First-principles data

LAK on r2SCAN geometries run on amorphous InGaZnO4 of low density (5.53 g/cm³), O atom (bonded to 2 In and 1 Zn at 1.97 to 2.09 Å), defect-free, quenched sample 7 (remark: such values missed their lab check; a learned potential made the glass) finished: nuclear quadrupole coupling constant C_Q of ¹⁷O = 4.54 MHz